DFT results

GGA-PBE run on monoclinic tungsten diarsenide (WAs2) [C2/m] finished: minimum first-shell coordination distance d_min of As = 2.471 Å, longest As bond length in the first coordination shell = 2.987 Å
MACE-MPA-0 (machine-learned potential) run on monoclinic CoAuCu2Sn4 [P2/m] finished: lowest q = 0 optical phonon frequency ν_opt (minus sign if imaginary) = 45.70 cm-1